PBEsol at r²SCAN's lattice run on low quartz (SiO2), H_i-C_O associate, charge 0, C1 symmetry, local vibrational mode: the highest of 2, mainly a stretch of C-H finished: harmonic vibrational wavenumber = 3082 cm-1
r2SCAN meta-GGA run on monoclinic HfO2, N_O-In_Hf associate, charge +4, at a 3-fold site of O, C1 symmetry, local vibrational mode: the highest of 3, mainly a stretch of O-N (remark: its lab check passed, but had no case like this; the structure may be metastable in r2SCAN) finished: harmonic vibrational wavenumber = 1334 cm-1, harmonic LVM frequency (defect nitrogen as ¹⁵N instead of ¹⁴N) = 1309 cm-1, ω_harm (¹⁶O→¹⁸O, one O at 1.25 Å from defect N) = 1303 cm-1
r²SCAN+rVV10 run on β-Si3N4(0001) with surface densities of 6.0 nm⁻² for NH2 and 6.0 nm⁻² for NH, band of the less bonded N-H stretch of hydrogen-bonded NH2 bonded to Si (one mode per cell) at the reacting site after the step N-H* + Hf(NMe2)4 → N-Hf(NMe2)3* + HNMe2, 1.5 nm² cell (remark: such values missed their lab check in r2SCAN+rVV10; the product may have lower forms) finished: ω_harm = 3575 cm-1, harmonic frequency with H replaced by D = 2628 cm-1
HSE06 at r²SCAN's lattice run on 4H-SiC (P6_3mc), hydrogen in an interstitial position neighboring substitutional vanadium on the silicon site, 4H polytype, charge +2, C3v symmetry, local vibrational mode: the only one found about its light atoms, mainly a stretch of C-H (remark: further local modes may be missing) finished: harmonic vibrational wavenumber = 3160 cm-1
DFT (PBEsol) run on H-terminated Si(100)-(2×1) (one H per dimer atom), band of the antisymmetric C-H stretch of CH3 bonded to Si (6 modes per cell) at the reacting site after the step Si-H* + SiMe3Cl → Si-SiMe3* + HCl, 1.2 nm² cell (remark: the product may have lower forms) finished: intensity-weighted mean harmonic frequency = 3031 cm-1
RPBE at r²SCAN's lattice run on zinc blende Si0.5Ge0.5, O_i-H_i associate, an ordered alloy, charge +1, C1 symmetry, local vibrational mode: the highest of 5 found about its light atoms, mainly a stretch of O-H (remark: further local modes may be missing) finished: harmonic frequency calculated in the 64-atom host supercell with one k-point = 3285 cm-1
r²SCAN+rVV10 run on hydroxylated (0001) surface of α-Al2O3 at a bridging OH coverage of 15.3 nm⁻², band of the Al-O stretch of OH bonded to two Al and Hf (mixed with the motion of the slab's own bonds; skeletal bend at Al bonded to six O; one mode per cell) at the reacting site before the step O-HfCl3* + H2O → O-HfCl2(OH)* + HCl (earlier: HfCl4 binds at O-H and loses Cl as HCl), 1.4 nm² cell (remark: such values missed their lab check in r2SCAN+rVV10; less sure, as it couples to atoms that were held) finished: ω_harm = 631 cm-1, harmonic frequency with H replaced by D = 597 cm-1
ωB97X-D3(BJ) run on gaseous CoOF2⁻, quintet, anion of: difluorooxocobalt finished: vibrational wavenumber in the harmonic approximation (mode 1 out of 6, lowest first) = 160 cm-1, vibrational wavenumber in the harmonic approximation (mode 2 out of 6, lowest first) = 181 cm-1, vibrational wavenumber in the harmonic approximation (mode 3 out of 6, lowest first) = 192 cm-1, vibrational wavenumber in the harmonic approximation (mode 4 out of 6, lowest first) = 523 cm-1, vibrational wavenumber in the harmonic approximation (mode 5 out of 6, lowest first) = 542 cm-1, vibrational wavenumber in the harmonic approximation (mode 6 out of 6, lowest first) = 870 cm-1
ωB97X-D3(BJ) run on gaseous LuCl3⁻, doublet, anion of: lutetium trichloride finished: vibrational wavenumber in the harmonic approximation (mode 1 out of 6, lowest first) = 66 cm-1, vibrational wavenumber in the harmonic approximation (mode 2 out of 6, lowest first) = 70 cm-1, vibrational wavenumber in the harmonic approximation (mode 3 out of 6, lowest first) = 76 cm-1, vibrational wavenumber in the harmonic approximation (mode 4 out of 6, lowest first) = 299 cm-1, vibrational wavenumber in the harmonic approximation (mode 5 out of 6, lowest first) = 304 cm-1, vibrational wavenumber in the harmonic approximation (mode 6 out of 6, lowest first) = 305 cm-1
HSE06 at r²SCAN's lattice run on ZnGaInO4 (P2/m), O_i-H_i associate, Ga and Zn ordered in rows, charge +1, C1 symmetry, local vibrational mode: the 2nd highest of 4, a bend or wag of H across its bond to O finished: harmonic vibrational wavenumber = 1043 cm-1
r2SCAN meta-GGA run on wurtzite GaN (P6_3mc), Zn_Ga-B_Ga associate, charge -1, C1 symmetry, local vibrational mode: the 3rd highest of 8 (remark: may lie within the host's longitudinal optical band) finished: harmonic vibrational wavenumber = 751 cm-1, ω_harm (defect B: ¹¹B → ¹⁰B) = 762 cm-1
PBEsol at r²SCAN's lattice run on cubic Y2O3 (Ia-3), Al on Y's site next to Zr on Y's site, charge -1, C1 symmetry, local vibrational mode: the only one found about its light atoms, mainly a stretch of O-Al (remark: its lab check passed, but had no case like this; the structure may be metastable in r2SCAN) finished: harmonic vibrational wavenumber = 623 cm-1